DFT results

compound	space group	method	remark	magnetization M [μB/atom]
Nb3 Nd2 Si4	No. 14	r²SCAN	4f moments left out	0.00
Mg1 O2 Rb2	No. 72	r2SCAN+rVV10	-	0.00